Simulation summary

HSE06 predicts that V3FePt12 (space group P4/mmm, #123) (remark: doubtful) has a formation energy of -0.63 eV per atom. HSE06 predicts that V8Mo (space group I4/mmm, #139) has a computed band gap of 0.00 eV. r²SCAN gives Zn8CS7 (space group P3m1, #156) (pair arrangement: intermediate) a lattice constant a of 7.443 Å, a lattice constant c of 12.35 Å and a shortest distance between the two C atoms of 5.292 Å. LDA predicts that a neutral Ag self-interstitial in Ca2AgZn5 (space group P21/m, #11) (supercell size: 32 atoms) has a density of states within about 0.4 eV of the Fermi level of 0.469 states/eV per atom. HSE06 predicts that a Cu2Al5(1 1 0) slab (space group I4/mmm, #139) (9.9 Å thick film) has a computed band gap of 0.00 eV. rev-vdW-DF2 gives a 2D sheet of AlB3N2P2 (space group Cm, #8) (layer count 1) (remark: doubtful) an electron affinity of 3.79 eV. r²SCAN predicts that In incorporated on the Sn sublattice in Pd7Sn (space group Fm-3m, #225) (site fraction 1/4) has a density of states within about 0.4 eV of the Fermi level of 1.097 states/eV per atom. PET-OMat-S (machine-learned potential) gives Cu substituting for Pt in Y2PtSi3 (space group P6/mmm) (1 in 4) a substitution energy of 1.69 eV. r²SCAN gives Ca incorporated on the Y sublattice in YCuO3 (space group Pnma, #62) (site fraction 1/8) a lattice constant a of 5.643 Å, a lattice constant b of 7.329 Å, a lattice constant c of 5.209 Å, a mean distance from the doped site to its 8 nearest neighbours of 2.464 Å and a change in volume per atom of -4.259 %. HSE06 predicts that Ga2Al3PSb4 (space group C2, #5) has a computed band gap of 1.07 eV. HSE06 predicts that a BaSrZnAl(11-20) slab (space group R3m, #160) (6.7 Å thick film) has a work function of 2.87 eV. r²SCAN gives Al substituting for V in V3Co (space group Pm-3n) (1 in 24) a substitution energy of -0.20 eV.